Computed values

Calculations on the gas-phase reaction TiCp(NMe2)3 + H2 → TiH(NMe2)3 + CpH with r2SCAN-D4//PBE0-D3(BJ) (remark: not checked against measurements) yield a Δ‡H (one step, 298 K, from separated reactants) of 177.5 kJ mol⁻¹.

With ωB97M-V//PBE0-D3(BJ), we obtain for the gas-phase reaction Al(OEt)3 → Al(OH)(OEt)2 + C2H4 (remark: not checked against measurements) an enthalpy of activation at 298 K (one step) of 265.1 kJ mol⁻¹, a one-step free-energy barrier, ΔG‡, at T = 298 K and p = 1 bar of 261 kJ mol⁻¹, a one-step free-energy barrier, ΔG‡, at T = 500 K and p = 1 bar of 258 kJ mol⁻¹ and a one-step free-energy barrier, ΔG‡, at T = 700 K and p = 1 bar of 254 kJ mol⁻¹.